Computed values

## (0001) surface of cobalt with all fcc hollow sites occupied by hydrogen atoms, reaction BuSH → SBu* + H* (by S-H scission; BuSH = butanethiol), 0.84 nm² periodic slab model
r2SCAN+rVV10 results
remark: this method missed its lab check on barriers
reaction barrier from the adsorbed state: 0.81 eV
energy of the transition state with respect to the separated reactants: 0.23 eV

## Si₀.₅Ge₀.₅(100)-(2×1), with one Cl on each dimer atom, etch step (*Si)SiCl3 + *Ge-Cl → *Si-*Ge + SiCl4(g), where the two that stay were already bonded before the step (SiCl4 leaving, with a neighbour's Cl; once the site has reacted with 2 HCl), in-plane supercell area: 1.22 nm2
HSE06-D3(BJ)//r2SCAN+rVV10 with a ωB97M-V cluster correction results
remark: r2SCAN+rVV10 missed its lab check on barriers; includes the strain of a crowded layer; one random arrangement of the alloy
activation energy: 1.43 eV
activation energy of the reverse reaction, measured from the adsorbed products: 1.10 eV

## amorphous SiO₂ with 4.1 OH/nm², reaction C5H9O2* + H2 → tBuCOOH + H* at a full inhibitor layer of pivalic acid (bound by tBuCOOH + OH* → C5H9O2* + H2O; 2.8 per nm²), 1.45 nm² periodic slab model
rev-vdW-DF2//r2SCAN+rVV10 results
remark: r2SCAN+rVV10 missed its lab check on layers' densities and losses; one patch of a glass that a learned potential made; the slab has a lower form
reaction barrier from the adsorbed state: 1.83 eV
energy of the transition state with respect to the separated reactants: 1.70 eV
reaction energy from the separated reactants to the adsorbed products: 0.54 eV
energy of the separated products relative to the separated reactants: 1.02 eV
reaction energy for desorption of the gaseous product: 0.49 eV

## amorphous Al₂O₃ with 7.2 OH/nm², reaction O-[C4H12NSi]* + Mo(NtBu)2(NMe2)2 → O-Mo(NtBu)2(NMe2)* + [C4H12NSi]NMe2 (Mo(NtBu)2(NMe2)2 = bis(tert-butylimido)bis(dimethylamido)molybdenum) at a full inhibitor layer of bis(dimethylamino)dimethylsilane (bound by SiMe2(NMe2)2 + H* → SiC4H12N* + C2H7N; 1.8 per nm²), 1.11 nm² periodic slab model
ωB97M-V//r2SCAN+rVV10 results
remark: not checked against measurements; a higher saddle may lie on the way; an unconfirmed saddle; crowded by its periodic images; one patch of a glass that a learned potential made; the slab has a lower form
reaction barrier from the adsorbed state: 3.24 eV

## Si(100)-(2×1), with one H on each dimer atom, reaction Mo(MeCp)(CO)2(NO) → MoC8H7NO3* (in which the surface's Si-Si bond parts; Mo(MeCp)(CO)2(NO) = dicarbonyl(methylcyclopentadienyl)(nitrosyl)molybdenum), 1.18 nm² cell
r2SCAN+rVV10 results
remark: this method missed its lab check on barriers; a higher saddle may lie on the way
reaction barrier from the adsorbed state: 2.48 eV
energy of the transition state with respect to the separated reactants: 1.91 eV

## bare Pt(111), reaction Hf(MeCp)2Me2 → Hf(MeCp)2Me* + Me* (Hf(MeCp)2Me2 = dimethylbis(methylcyclopentadienyl)hafnium), 1.07 nm² cell
optB88-vdW//r2SCAN+rVV10 results
remark: r2SCAN+rVV10 missed its lab check on barriers; a lower, reacted state exists; its electronic state is in doubt
reaction barrier from the adsorbed state: 0.38 eV

## clean Cu(111) surface, reaction SiH2(NEt2)2 → SiH(NEt2)2* + H* (SiH2(NEt2)2 = bis(diethylamino)silane), 1.48 nm² periodic slab model
RPBE//r2SCAN+rVV10 results
remark: r2SCAN+rVV10 missed its lab check on barriers
reaction barrier from the adsorbed state: 0.13 eV
energy of the transition state with respect to the separated reactants: 1.00 eV

## hydroxylated hexagonal La₂O₃(0001) (10.0 OH nm⁻²), reaction O-H* + Ta(NtBu)(NEt2)3 → O-Ta(NtBu)(NEt2)2* + HNEt2 (first ligand exchange), 1.20 nm² simulation cell
ωB97M-V//r2SCAN+rVV10 results
remark: r2SCAN+rVV10 missed its lab check on barriers; crowded by its periodic images
energy barrier measured from the adsorbed state: 0.47 eV
ETS − E(separated reactants): -1.22 eV
reverse reaction barrier relative to the adsorbed product state: 0.20 eV

## β-Si₃N₄(0001) surface terminated with 6.0 OH nm⁻² and 6.0 NH nm⁻², reaction O-H* + Ru(PhEt)(Et-chd) → O-Ru(PhEt)(Et-chd·H)* (Ru(PhEt)(Et-chd) = (1-ethyl-1,4-cyclohexadiene)(ethylbenzene)ruthenium), 1.50 nm² periodic slab model
rev-vdW-DF2//r2SCAN+rVV10 results
remark: r2SCAN+rVV10 missed its lab check on barriers; a lower path may exist; the slab has a lower form
reaction barrier from the adsorbed state: 1.01 eV
energy of the transition state with respect to the separated reactants: 0.25 eV

## TiN(111) with F adsorbed at full coverage in the would-be N positions of the next layer, reaction F* + H2 → H* + HF, 0.93 nm² periodic slab model
optB88-vdW//r2SCAN+rVV10 results
remark: r2SCAN+rVV10 missed its lab check on barriers
reaction barrier from the adsorbed state: 1.95 eV
energy of the transition state with respect to the separated reactants: 1.88 eV

## amorphous Ta₂O₅ with 4.7 OH/nm², reaction C5H13O3Si* + H* → C5H14O3Si at a full inhibitor layer of trimethoxy(propyl)silane (bound by Si(nPr)(OMe)3 + H* → SiC5H13O2* + CH4O; 1.6 per nm²), 1.27 nm² periodic slab model
optB88-vdW//r2SCAN+rVV10 results
remark: r2SCAN+rVV10 missed its lab check on layers' densities and losses; a higher saddle may lie on the way; one patch of a glass that a learned potential made; other bonds change too; the slab has a lower form
activation barrier: 1.41 eV

## unpassivated GaN(10-10) surface, etch step *GaCl + Cl2(g) → *GaCl-Cl + Cl (on 1 N) (Cl2 splitting its Cl-Cl bond; once the site has reacted with 1 Cl2), in-plane supercell area: 0.99 nm2
RPBE//r2SCAN+rVV10 results
remark: not checked against measurements; a barrierless path may exist; a higher saddle may lie on the way; a lower path may exist; the saddle covers only a later part of the step
energy barrier from the start of the reaction path: 0.56 eV
ETS − E_separated reactants: -1.33 eV

## otherwise uncovered (10-10) surface of AlN, reaction C2H5* + H* → C2H6(g) (recombinative desorption) at two bonded surface atoms (Al-C2H5 and N-H), 1.23 nm² simulation cell
ωB97M-V//r2SCAN+rVV10 results
remark: r2SCAN+rVV10 missed its lab check on barriers
activation energy: 2.07 eV
reverse reaction barrier relative to the adsorbed product state: 0.93 eV

## clean GaP(110) surface, reaction Bi (adatom) + P (top layer) → Bi (top layer) + P (adatom) (an adatom's exchange into the top layer), 1.25 nm² simulation cell
rev-vdW-DF2//r2SCAN+rVV10 results
remark: not checked against measurements; a lower path may exist
activation energy: 1.76 eV
reverse activation barrier Ea(rev): 0.68 eV

## a-Si₂N₂O with mixed termination (1.7 NH₂ + 3.4 OH + 3.4 NH per nm²), reaction N-H* + HfCl4 → N-HfCl3* + HCl, 1.18 nm² periodic slab model
optB88-vdW//r2SCAN+rVV10 results
remark: r2SCAN+rVV10 missed its lab check on barriers; a lower path may exist; includes a surface proton's move; its edge-sharing tetrahedra may be unusually reactive; one patch of a glass that a learned potential made; the slab has a lower form
reaction barrier from the adsorbed state: 1.64 eV

## clean W(110) surface, reaction C2H3O2* → CH3* + CO2 at a full inhibitor layer of acetic acid (bound by AcOH → C2H3O2* + ½ H2; 7.4 per nm²), 1.48 nm² periodic slab model
RPBE//r2SCAN+rVV10 results
remark: r2SCAN+rVV10 missed its lab check on layers' densities and losses; a higher saddle may lie on the way
activation barrier: 3.61 eV